r2SCAN predicts that monoclinic La2ScGaO6 [#14] has an optical dielectric constant of 4.63, a lattice contribution to the static dielectric constant of 23.2, a refractive index of 2.15, an optical birefringence of 0.036, a below-gap reflectance of 0.133 and an electronic polarisability of 16.4 Å³ per formula unit.